Calculated properties

With SevenNet-l3i5 (machine-learned potential), we obtain for ZrTiAs2 (space group P-3m1) an E_f of -1.03 eV per atom.
With DFT (PBEsol), we obtain for Y3Rh2PdIn3 (space group P-62m, hexagonal) an E_f of -0.80 eV per atom.
With hybrid DFT (HSE06), we obtain for SrCaPtAl (space group R3m, rhombohedral) (remark: doubtful: it includes the strain energy of another functional's geometry) an E_f of -0.71 eV per atom.
Calculations on SnBiSe (space group P3m1) with hybrid DFT (HSE06) (remark: doubtful: it includes the strain energy of another functional's geometry) yield an E_f of -0.23 eV per atom.
Calculations on Y2AlIr3 (space group R-3m, rhombohedral) with revTPSS (remark: doubtful: it includes the strain energy of another functional's geometry) yield an E_f of -0.87 eV per atom.
With DFT (PBEsol), we obtain for Cd3HgTe4 (space group Amm2) an E_f of -0.27 eV per atom.
With r²SCAN+rVV10, we obtain for Ti5NbCo6 (space group Immm, orthorhombic) (remark: doubtful: it includes the strain energy of another functional's geometry) an E_f of -0.25 eV per atom.
Calculations on IrCo3Ni2 (space group P3m1, trigonal) with DFT (LDA) (remark: doubtful: it includes the strain energy of another functional's geometry) yield an E_f of 0.10 eV per atom.